Simulation summary

BiNaKCl6 [P312]
functional: DFT-HSE06
computed smallest direct gap: 0.94 eV
computed electronic band gap Eg with SOC included: 0.87 eV

IrRh9Mn2 [P4/mmm]
functional: r2SCAN + SOC
magnetic anisotropy constant K: -0.27 MJ/m³
magnetic anisotropy energy (MAE): -0.14 meV per magnetic atom

C14H16O2Pd [C2221]
functional: r2SCAN+rVV10 shifted to the HSE06 gap
Abbe number: 6.6

double perovskite NbDySr2O6, tungsten-for-niobium substitution, Δμ at the growth limit of lowest defect ΔHf
functional: r2SCAN with HSE06 band edges
defect formation energy at mid-gap: -1.24 eV

SnTiBa2O6 [Fm-3m], tin antisite on the barium site, Δμ at the growth limit of lowest defect ΔHf
functional: r2SCAN with HSE06 band edges
remark: further charges may be stable
formation energy at the VBM for charge state +1: -0.27 eV
formation energy at the VBM for charge state 0: 1.25 eV

SnMn3O6 [Pc]
functional: r2SCAN+U shifted to the HSE06 gap
direct absorption coefficient at 589 nm: 6.6 per μm

2H-molybdenum disulfide [P63/mmc], rhenium-for-molybdenum substitution paired with an interstitial hydrogen atom
functional: DFT-HSE06
metastable (+2/+1) double donor level above the valence band: 0.31 eV
metastable (+1/0) donor level above the valence band: 0.27 eV

Zn2HgCs2Se4 [C2/m]
functional: r2SCAN+rVV10
absolute value of the nuclear quadrupole coupling constant of mercury: 430 MHz
highest nuclear quadrupole resonance frequency of mercury: 215 MHz

CoNiKF6 [C2]
functional: DFT-HSE06
computed smallest direct gap: 3.11 eV

CoCr [Pm-3m]
functional: DFT-r2SCAN
average volume of chromium atoms by Bader partitioning: 10.2 Å3
average volume of cobalt atoms by Bader partitioning: 12.6 Å3

C12H16CaK2N12O16 [C2/m], N on O's site, site 8j at 0.2 0.15 0.68, in equilibrium with the phases into which the crystal would decompose
functional: r2SCAN+rVV10 with HSE06 band edges
defect formation energy at mid-gap: 1.42 eV

FeCo2Ge [P4/mmm]
functional: r2SCAN + SOC
μ_orb of Fe (spins ∥ c): 0.049 μB
orbital magnetic moment of iron with spins along the a axis: 0.052 μB

C3H3InO6 [P63], Cl on O's site, site 6c at 0.02 0.58 0.76
functional: r2SCAN+rVV10 with HSE06 band edges
remark: further charges may be stable
no-phonon line energy for hole trapping by the defect in charge state -1: 3.77 eV
structural relaxation energy after a defect of charge -1 captures a hole: 1.38 eV
average phonon energy for hole capture in charge state -1: 84 meV
peak photon energy emitted if hole capture by the -1 charge state is radiative: 2.39 eV
FWHM at 300 K of the luminescence from hole capture by a centre of charge -1: 0.83 eV

Sr2YbIrO6 [P21/c]
functional: DFT-r2SCAN
principal component of the electric field gradient at the iridium site: 11.6 ×10²¹ V/m²
(Vxx − Vyy)/Vzz at the Ir site: 0.50

RbCaF3 (100)/SiO2 (001) (P41212) interface
functional: r2SCAN+rVV10
work of separation (WoS): 0.59 J m-2
interfacial dipole shift: -1.70 eV

Ti3Mg2O8 [P63mc], titanium self-interstitial, Δμ at the growth limit of lowest defect ΔHf
functional: r2SCAN with HSE06 band edges
remark: further charges may be stable
formation energy at the VBM for charge state +3: -11.29 eV

Sc8IrIn2 [Immm]
functional: DFT-r2SCAN
principal component of the electric field gradient at the iridium site: -25.0 ×10²¹ V/m²
(Vxx − Vyy)/Vzz at the Ir site: 0.72
absolute value of the nuclear quadrupole coupling constant of iridium: 494 MHz
highest nuclear quadrupole resonance frequency of iridium: 267 MHz

Sc11Nb3O24 [P1], Nb on Sc's site, site 1a at 0.18 0.36 0.88
functional: DD-RSH-CAM
remark: further charges may be stable
(+1/0) donor level above the valence band: 4.41 eV
donor ionization energy (+1/0): 1.40 eV

interface between Mo (110) and SiO2 (111) (α-cristobalite type)
functional: r2SCAN+rVV10 with HSE06 band edges
n-type barrier height: 3.91 eV
measured: Mo on SiO2 (amorphous): Schottky barrier for electrons = 3.4 eV (film, 300 K, photoelectric threshold, metal into oxide, internal photoemission)

C10H10AuCl5N2 [Ibam], gold-197 Mössbauer spectra
functional: r2SCAN+rVV10
quadrupole splitting ΔEQ of Au: -0.20 mm/s
principal component of the electric field gradient at the gold site: -1.82 ×10²¹ V/m²
(Vxx − Vyy)/Vzz at the Au site: 0.47

AuCaSrBa2 [P4/mmm], gold-197 Mössbauer spectra
functional: DFT-r2SCAN
quadrupole splitting ΔEQ of Au: -1.39 mm/s
principal component of the electric field gradient at the gold site: -13.1 ×10²¹ V/m²
(Vxx − Vyy)/Vzz at the Au site: 0.00

Rh3LaBa7 [R3m]
functional: r2SCAN+rVV10
unscreened plasma frequency: 2.39 eV
Fermi velocity vF (rms): 4.18 ×10⁵ m/s
resistivity–mean free path product (ρλ): 37.0 ×10⁻¹⁶ Ω m²
plasma frequency along the direction where it is lowest: 2.39 eV
Drude plasma energy (maximum over directions): 2.41 eV
electrical resistivity times electron mean free path (ρ·λ) for transport along the best axis: 35.9 ×10⁻¹⁶ Ω m²

Np3Hg2CsCl12 [C2/m]
functional: r2SCAN+U
absolute value of the nuclear quadrupole coupling constant of mercury: 115 MHz
highest nuclear quadrupole resonance frequency of mercury: 58.2 MHz

NiAuS2 [P63/mmc]
functional: DFT-r2SCAN
absolute value of the nuclear quadrupole coupling constant of gold: 596 MHz
highest nuclear quadrupole resonance frequency of gold: 298 MHz